Simulation summary

| Formula | System | Method | Remark | Reduction of the lattice thermal conductivity at 300 K [%] | Added thermal resistivity at 300 K [m K/kW] |
|---|---|---|---|---|---|
| zincblende SiC | F$_{\mathrm{i}}$, net charge -1 per defect, number density 1 x 10^20/cm^3, scattering by free charge carriers excluded | PBEsol (partly with r2SCAN force constants) + T-matrix and Boltzmann transport | the same calculation in r2SCAN missed its lab check on dopants that give free carriers; the defect's scattering is probably a little low; may not be converged in the phonon mesh | 39 | 1.3 |
| corundum (Al$_2$O$_3$) | W$_{\mathrm{Al}}$, neutral charge state, spin moment 3 μ$_B$, defect density 1×10²⁰ cm⁻³, orientationally averaged | PBEsol (partly with r2SCAN force constants) + T-matrix and Boltzmann transport | the same calculation in r2SCAN missed its lab check; leaves out scattering by the defect's spin or reorientation; may not be converged in the phonon mesh | 34 | 14 |